Calculated properties

Crystal	Symmetry	Functional	Remark	Formation energy [eV atom⁻¹]
B2NAs	P-6m2	r²SCAN+rVV10	doubtful: two programs disagree under rev-vdW-DF2	0.64
ordered GaP0.8As0.2	R3m	PET-MAD-S 1.6+D3(BJ) (machine-learned potential)	-	-0.50
MoNiSi	F-43m	PET-OMat-S (machine-learned potential)	-	0.03
ScTaGeO	P-6m2	MACE-MPA-0 (machine-learned potential)	-	-1.36